DFT results

rutile TiO$_{2}$ with 1 Be_Ti and 1 V_O per 8-f.u. cell, lowest-energy arrangement identified, zero stress, space group P1, ideal rutile cell setting with a ≤ b
functional: r2SCAN+rVV10
remark: not checked against measurements
lattice constant a: 4.606 Å
lattice constant b: 4.631 Å
lattice constant c: 2.932 Å
volume per formula unit: 31.26 Å³
largest deviation of a cell angle from 90°: 1.7 degrees

gas-phase dissociative electron attachment e⁻ + MoPhF5 → MoPhF4⁻ + F
functional: B2GP-PLYP-D3(BJ)//ωB97X-D3(BJ)
remark: not checked against measurements
thermochemical threshold energy at 0 K: 0.27 eV

amorphous phase of In-Ga-Zn-O with 3:1:2 cation stoichiometry, O atom (bonded to 3 In and 1 Zn at 2.00 to 2.33 Å), undefected host, quenched structure no. 1
functional: LAK on r2SCAN geometries
remark: such values missed their lab check; a learned potential made the glass; the sign means little, as η is near 1
quadrupole coupling C_Q of ¹⁷O: -2.35 MHz

CF2 adsorbed on α-cristobalite SiO2(101) with 4.9 single silanols per nm², coverage 0.61 per nm², intact
functional: RPBE-D3//r2SCAN+rVV10
remark: the same calculation in r2SCAN+rVV10 missed its lab check; at best metastable, as a reacted form is lower in r2SCAN+rVV10
adsorption energy (negative if bound): -0.27 eV

Ni(PF3)4 adsorbed on Si-terminated NiSi2(111)
functional: RPBE//rev-vdW-DF2
remark: the same calculation in rev-vdW-DF2 missed its lab check
adsorption energy (negative if bound): 0.24 eV
formation energy (against Ni(s), HF(g), PH3(g) and H2(g)): -5.27 eV

gas-phase electron-impact dissociative ionization GeF$_{2}$Cl + e⁻ → Cl⁺ + GeF$_{2}$ + 2e⁻
functional: ωB97M-V//ωB97X-D3(BJ)
remark: not checked against measurements
thermochemical threshold energy at 0 K: 14.54 eV

fully strained (unrelaxed in-plane) epitaxial Co layer on Pt(110)
functional: r2SCAN+rVV10
remark: this method missed its lab check on wetting; the slab's magnetism may be an artefact; the reference is hcp Co, though this method puts fcc lower
energy per atom to add monolayer 1 from the unstrained bulk metal (negative if it wets): -0.45 eV
energy per atom to add monolayer 2 from the unstrained bulk metal: 0.77 eV
change in surface energy from the first monolayer, against the bulk metal: -0.66 J/m²

initially clean Cu(111) with 9.1 Br atoms added per nm², recoil ejection of Br from the surface, outward normal impulse on an outermost bromine atom bound to 1 surface copper atom, recoil energy 2.922 eV, one trajectory in a 0.66 nm² simulation cell at 0 K
functional: r2SCAN molecular dynamics
magnetic moment within the Br's atomic spheres (at 22.33 fs): 0.00 μB
magnetic moment within the Br's atomic spheres (at 42.46 fs): 0.00 μB
magnetic moment within the Br's atomic spheres (at 71.3 fs): 0.00 μB
magnetic moment within the Br's atomic spheres (at 106.13 fs): 0.36 μB
magnetic moment within the Br's atomic spheres (at 147.98 fs): 0.40 μB

bare α-Al2O3(0001), ordered monolayer of the phosphonic acid C8H19O3P (R-PO(OH)2 → RPO3H* + H*, R = octyl, H* on a surface anion), 5.11 molecules per nm², 1 per cell
functional: BEEF-vdW on rev-vdW-DF2 geometries
remark: this kind of calculation missed its lab check; such changes were mostly too negative; protons moved, so the layer isn't quite the equation's product; includes a rearrangement of the surface
change in work function on coating (the step in the vacuum level, with no band bending): -0.08 eV

non-crystalline SiC hydrogenated to 42 at.% H (cell formula Si$_{40}$C$_{44}$H$_{60}$), reaction Si-C + HF → Si-F + H-C of one molecule with one Si-C bond, at one 1.91 Å bond picked for a low product, with the attacked Si bonded to 1 H and 3 C, and the leaving C to 1 H and 3 Si at angles of 101°, 103° and 131° to the bond, at the transition state
functional: r2SCAN+rVV10
remark: the glass is a bond-switching model
imaginary wavenumber with the rest of the glass held still: 809 cm-1
distance from the attacked Si to the leaving C: 2.34 Å
distance from the attacked Si to the molecule's F: 2.09 Å
distance from the molecule's F to the transferred H: 1.15 Å
distance from the leaving C to the transferred H: 1.41 Å

amorphous phase of In-Ga-Zn-O with 1:1:2 cation stoichiometry, Ga atom (bonded to 4 O; 3.65 Å from the defect) at interstitial H (charge +1; as a hydroxyl; nearest metals Zn at 2.5 Å, Zn at 2.6 Å, Zn at 2.6 Å, Zn at 2.9 Å and Zn at 3.0 Å)
functional: HSE06 on r2SCAN geometries
remark: such values missed their lab check; a learned potential made the glass; includes a lasting rearrangement of the glass; the sign means little, as η is near 1
quadrupole coupling C_Q of ⁷¹Ga: -13.3 MHz

monoclinic zirconium oxide (P2$_{1}$/c, #14), copper substituting for zirconium, lowest-energy configuration for each charge state
functional: DD-r2SCAN
remark: not checked against measurements
transition level above valence band (-2/-3): 4.78 eV
pressure coefficient of the transition level's height above the valence band (-2/-3): 41 meV/GPa
pressure coefficient of the transition level's depth below the conduction band (-2/-3): -39 meV/GPa

beta-Ga2O3 (C2/m), Al on Ga's site next to interstitial O, charge -1, spin 1/2, on the Ga site with 6 O at a mean 2.00 Å, about C1 symmetry, nucleus: O with 2 Ga at 1.99 to 2.00 Å and 2 O at 2.12 to 2.13 Å, part of the defect and with the most spin
functional: hybrid DFT (HSE06)
remark: this charge is never the stable one
isotropic ¹⁷O hyperfine coupling a: -43.7 MHz
axial ¹⁷O hyperfine coupling b (A∥ = a + 2b): -116 MHz
quadrupole coupling eQVzz/h of ¹⁷O: -9.90 MHz
field-gradient asymmetry η: 0.68
net spin on the atom (in its Voronoi cell): 0.693 electrons
net s spin on the atom (in its PAW sphere): 0.011 electrons

CoAl (Pm-3m), free-standing 1.2 nm thick (110) film, 6 atomic layers, with 8.9 H atoms/nm² adsorbed in an ordered layer on the top face, 300 K, current along [001], by projection on atomic spheres
functional: DFT (PBEsol)
share of the ballistic conductance (on the adsorbed H): 0.2 %
share of the ballistic conductance (layer 1 from the top, Al/Co): 21.5 %
share of the ballistic conductance (layer 2 from the top, Al/Co): 9.0 %
share of the ballistic conductance (layer 3 from the top, Al/Co): 9.2 %
share of the ballistic conductance (layer 4 from the top, Al/Co): 11.2 %
share of the ballistic conductance (layer 5 from the top, Al/Co): 15.3 %

gaseous FeH(CO)2, name: dicarbonylhydridoiron
functional: CCSD(T)//ωB97X-D3(BJ)
remark: not checked against measurements; a ground state's spin is unsure
vertical ionization energy: 7.81 eV
vertical electron affinity: 1.20 eV
adiabatic electron affinity: 1.87 eV

MoF$_{6}$ on Si-terminated tetragonal MoSi$_{2}$(112)
functional: rev-vdW-DF2
shortest bond from adsorbate F to surface Si: 1.69 Å
longest Mo-F bond length within the adsorbate: 2.40 Å

ion-pair production in the gas phase (e + IrCl3Br → IrCl2Br⁺ + Cl⁻ + e)
functional: ωB97M-V//ωB97X-D3(BJ)
remark: not checked against measurements; a ground state's spin is unsure
thermochemical threshold energy at 0 K: 8.06 eV

Ta(cyclo[CCHCHCHCH]) adsorbed on N-terminated ε-TaN(10-11)
functional: rev-vdW-DF2
remark: this method missed its lab check
formation energy (against Ta(s), CH4(g) and H2(g)): 4.45 eV

gas-phase reaction Si(CH3)3(N(CH3)2) + Si(NH2)(OSiH3)3 → Si(CH3)3(NHSi(OSiH3)3) + HN(CH3)2, second reactant: a molecular model of an amino group on oxide; surface modeled: silicon oxynitride
functional: ωB97M-V//ωB97X-D3(BJ)
Eckart tunneling factor at the highest transition state (100 °C): 1
Eckart tunneling factor at the highest transition state (200 °C): 1
Eckart tunneling factor at the highest transition state (300 °C): 1
Eckart tunneling factor at the highest transition state (400 °C): 1

ferroelectric t-BaTiO$_{3}$(001) (P4mm) between (001)-oriented platinum plates with no voltage across them, 17 cation planes thick, ending in BaO, at -2% biaxial strain, fcc Pt strained to fit the film, abrupt single-domain model, planes counted from the interface that the polarization points away from
functional: r2SCAN+rVV10
remark: not checked against measurements
mean cation Bader charge in cation plane 7: 1.56 e
mean cation Bader charge in cation plane 8: 2.27 e
mean cation Bader charge in cation plane 9: 1.56 e
mean cation Bader charge in cation plane 10: 2.27 e
mean cation Bader charge in cation plane 11: 1.56 e
mean cation Bader charge in cation plane 12: 2.27 e

(100) face of silicon, 2×1 reconstructed and covered with one hydrogen per dimer atom, after gaining 1.7 HF units per square nanometer, recoil ejection of F from the surface, PKA: F with 1 F–Si bond to the surface, depth from topmost atom: 0.13 Å, direction: outward normal, cell: 1.18 nm², temperature: 0 K
functional: RPBE on r2SCAN geometries
remark: the same calculation in r2SCAN missed its lab check on differences between elements' cohesive energies
frozen-atom removal energy (to take neutral F far away with every atom frozen): 5.98 eV

Ru (P63/mmc), step along [-12-10] on the (10-10) surface, unreconstructed, terrace ending in a close pair of planes, one layer high, from the vicinal (30-31) surface with terraces 12.7 Å wide, second lowest-energy edge termination in PBEsol, whose least coordinated atom is Ru with 6 neighbours, mean over the Ru atoms with 8 neighbours within 3.15 Å
functional: DFT (PBEsol)
outward displacement from the bulk site (normal to the vicinal surface): -0.11 Å
mean change in its bond lengths from the bulk: -1.4 %
centre of its occupied d states (relative to the Fermi level): -2.65 eV

gaseous H2S2, name: disulfane
functional: binary-encounter-Bethe (BEB) theory on Hartree-Fock orbitals with an ωB97M-V threshold
remark: not checked against measurements
electron energy at the peak of the ionization cross section: 62 eV

aqueous cleavage of the B-N bond of B(OH)2-NHB(NH2)2 (a cluster model of boron nitride) by HF2⁻, 3 additional explicit H₂O, etchant at 1 mol L⁻¹, associative reaction path
functional: PBE0-D3(BJ)/SMD//B3LYP-D4
remark: this method missed its lab check
Gibbs energy of the product complex relative to the separated reactants (25 °C): -9.9 kJ/mol